DFT results

AuBr4Cs5 (space group I4/mmm, No. 139); HSE; calculated least direct gap: 3.23 eV; calculated band gap with spin-orbit coupling: 3.18 eV; calculated least direct gap with spin-orbit coupling: 3.18 eV
chromium jarosite (Cr3H6KO14S2); r2SCAN+U; electron mass (in the ab plane): 2.2 m_e; electron mass (along c): 4.7 m_e
GaCrRhO6 (space group P42nm); r²SCAN; net magnetic moment: 0.00 μB/atom
Na3TlCl6 (space group C2); r2SCAN+rVV10; electron density of states mass: 1.2 m_e; effective density of conduction states at 300 K: 3.4e+19 per cm³; distance to the next conduction band: 4.14 eV; hole mass: 3.0 m_e; hole density of states mass: 3.8 m_e; effective density of valence states at 300 K: 1.9e+20 per cm³
Br6K2PuRb (space group P21/c, No. 14); r2SCAN+U; band centre from the valence band top (filled shells, Pu 5f): -0.56 eV; electrons per atom (filled shells, Br 4p): 5.5; band centre from the valence band top (filled shells, Br 4p): -1.92 eV
HoICl2 (space group C2/m); r2SCAN+rVV10 shifted to the HSE06 gap; refractive index at long wavelengths: 1.87; electronic permittivity: 3.50; refractive index at 589 nm: 1.92; birefringence at long wavelengths: 0.096; birefringence at 589 nm: 0.113; Abbe number: 26
GaInZnZr (space group Pmmm, No. 47); r²SCAN; plasma frequency: 5.72 eV; rms Fermi velocity: 9.49 ×10⁵ m/s; resistivity times mean free path: 15.0 ×10⁻¹⁶ Ω m²; lowest plasma frequency: 5.52 eV; highest plasma frequency: 5.95 eV; resistivity times mean free path along best axis: 13.9 ×10⁻¹⁶ Ω m²
B4Nd2Ni5 (space group C2/m, No. 12); r²SCAN; resistivity times mean free path along worst axis: 29.0 ×10⁻¹⁶ Ω m²
AmEr3S6 (space group P21/m, No. 11); r²SCAN; site moments without 4f moments (Am): 5.93 μB
Cu3Mo4O12 (space group R-3); r2SCAN+U; electron density of states mass: 0.84 m_e; effective density of conduction states at 300 K: 1.9e+19 per cm³; distance to the next conduction band of its spin: 0.32 eV; distance to the conduction bottom of the other spin: 0.83 eV; hole mass: 0.71 m_e; hole density of states mass: 2.5 m_e
Ca3Au8Bi (space group P3m1); r²SCAN; bulk modulus: 92 GPa
GeNaO5Sb (space group C2/c, No. 15); r²SCAN; field gradient Vzz (Na): 1.69 ×10²¹ V/m²; field gradient's asymmetry (Na): 0.29; quadrupole coupling size (Na): 4.26 MHz; highest NQR line (Na): 2.16 MHz; field gradient Vzz (Ge): -2.40 ×10²¹ V/m²; field gradient's asymmetry (Ge): 0.37
In2Sr3Zn2 (space group C2/m, No. 12); r²SCAN; width of hyperbolic range: 0.00 eV; mean interband ε2 from 800 to 2500 nm: 30
Ti2C (space group Pbcn); r²SCAN; mean interband ε2 from 800 to 2500 nm: 33
K2BaCaCl6 (space group P21/c); r2SCAN with spin–orbit coupling; valence spin splitting: 0.00 meV; valence spin splitting coefficient α: 0.00 eV Å; conduction spin splitting: 0.00 meV; conduction spin splitting coefficient α: 0.00 eV Å
Cl2F2InK (space group P4/mmm, No. 123); r²SCAN; electrons per atom (filled shells, K 3p): 6.0; band centre from the valence band top (filled shells, K 3p): -11.34 eV; electrons per atom (filled shells, In 5s): 0.5; band centre from the valence band top (filled shells, In 5s): -5.29 eV; electrons per atom (filled shells, In 5p): 0.6; band centre from the valence band top (filled shells, In 5p): -2.86 eV
O2PmPrS (space group P3m1, No. 156); r²SCAN; mean electron effective mass: 0.67 m_e
Na2Pu2TiSe6 (space group C2/m); r2SCAN+rVV10; plasma frequency: 0.29 eV; rms Fermi velocity: 1.74 ×10⁵ m/s; lowest plasma frequency: 0.10 eV; highest plasma frequency: 0.39 eV; resistivity times mean free path along best axis: 738 ×10⁻¹⁶ Ω m²; spin polarisation of current: 100 %
ScMnPd2 (space group Fm-3m); r2SCAN with spin–orbit coupling; spin magnetisation: 0.80 T
BaSrAuP (space group F-43m); HSE; calculated band gap: 0.96 eV
LiNbO3 (space group P4mm); r2SCAN shifted to the HSE06 gap; refractive index at 589 nm (across c): 2.07; refractive index at 589 nm (along c): 2.08; vs observed: LiNbO3 (R3c): refractive index = 2.21 (single crystal, at 632.8 nm, along c); LiNbO3 (trigonal, R3c): refractive index = 2.29 (single crystal, at 589 nm, in the basal plane)
B6BrK3O10 (space group R3m, No. 160); r2SCAN shifted to the HSE06 gap; onset of direct absorption at 1 per μm: 6.72 eV; calculated onset above band gap: 0.07 eV; onset of direct absorption at 10 per μm: 7.61 eV; direct absorption at 589 nm: 0.00 per μm; efficiency of an ideal solar cell 0.5 μm thick by direct absorption: 0.0 %
IrPtRhY3Zn3 (space group P-6, No. 174); r²SCAN; unscreened plasma energy of free electrons: 3.71 eV; least unscreened plasma energy over polarisations: 3.53 eV; lowest plasmon: 13.84 eV; plasmonic quality −ε1/ε2 at 633 nm: 0.27; sunlight absorbed by an opaque piece: 39 %; daylight through a 10 nm film: 27 %
CaLa2Se4Y (space group P2/m, No. 10); r2SCAN+rVV10; reflectance (450 nm): 8 %; reflectance (550 nm): 22 %; reflectance (633 nm): 25 %; reflectance (650 nm): 27 %